Calculated properties

r2SCAN+rVV10 run on Ge6H18F2N2Pd (C2/m, #12) finished: heat of formation = -0.16 eV atom⁻¹